Computed values

## GaAl2BAs4 in P3m1, no. 156
SevenNet-0 (machine-learned potential) results
energy of formation: -0.19 eV/atom

## FeCo3Pd2 in P3m1, no. 156
PET-OMat-S (machine-learned potential) results
volume: 12.6 Å³/atom

## CuScF4 in R-3m, no. 166
r²SCAN results
mean electron mass: 0.60 m_e

## HfNbO4 in P-4m2, at 5 GPa
r²SCAN results
density of states within about 0.2 eV of the Fermi level: 0.650 states/eV per atom

## Pt6GeSb in I4mm
PBEsol results
density of states within about 0.2 eV of the Fermi level: 0.692 states/eV per atom

## Ba2ZrPbO6 in Fm-3m, -2% biaxial strain in the (111) plane
PBEsol results
remark: without LO-TO splitting
top optical phonon: 776 cm-1

## W2Mo2BP in P21
PET-MAD-S 1.6 (machine-learned potential) results
remark: without LO-TO splitting
top optical phonon: 652 cm-1

## ScGe2SbTe5 in P3m1, +1.5% biaxial strain in the (0001) plane
HSEsol results
theoretical band gap: 0.61 eV